Computed values

compound & symmetry & functional & result \\
\hline
Ni5Cu7 & P3m1 & PBEsol+DMFT & largest lasting moment of a d shell in the paramagnet 0.315 μB; largest instantaneous moment of a d shell 1.031 μB \\
PdNiCu & I4mm, no. 107 & PBEsol+DMFT & calculated band gap 0.00 eV \\